Simulation summary

Ag3AuZn (Cm) | DFT-PBEsol | electronic DOS in a window of about ±0.4 eV centered on the Fermi energy 0.271 states/eV per atom
WSc7Si16 (C2), intermediate pair | BEEF-vdW (remark: doubtful: it includes the strain energy of another functional's geometry) | E(pair) − E(isolated defects) 0.190 eV